| Compound | Symmetry | System | Theory | Remark | Substitution energy [eV] |
|---|---|---|---|---|---|
| Ca$_2$AlO$_4$ | I4/mmm | Zn$_{Al}$, 1 in 5 | HSE | doubtful: the cell isn't fully relaxed | 5.65 |
| copper metasilicate | Pmma | Pt$_{Cu}$, 1 in 6 | MS1 | not the ground state; doubtful: it includes the strain energy of another functional's geometry | 1.92 |